Computed values

PBEsol on r2SCAN+rVV10 geometries gives a vacuum-separated HfO2 (001) slab containing 6 cation layers and constructed from the monoclinic structure (space group P21/c) (2×1, bare, 1 Be for Hf and 1 O vacancy per cell (53 Å²), dopants in the cation layer just beneath the outermost one) (remark: not checked against measurements) a solution energy (taking up wurtzite BeO and giving off monoclinic HfO2) of 1.676 eV per Be and a change on doping in the vacuum-level step (face near the dopants minus far face) of 0.43 eV.